First-principles data

With HSE06, we obtain for Sc<sub>2</sub>SnP in R-3m a V/N of 22 Å3/atom.

Calculations on SnPt<sub>3</sub>S<sub>8</sub> in C2/m with PET-MAD-S 1.6+D3(BJ) (machine-learned potential) yield a V/N of 20 Å3/atom.